| Formula | Space group | Method | Remark | Result |
|---|---|---|---|---|
| B4PBiSb2 | R3m | PET-MAD-S 1.6 (machine-learned potential) | - | mean atomic volume 17.0 A^3/atom |
| monoclinic Cd3 I3 P1 | No. 6 | DFT (r2SCAN) | without LO-TO splitting | highest phonon wavenumber at q = 0 (without LO–TO splitting) 338 1/cm |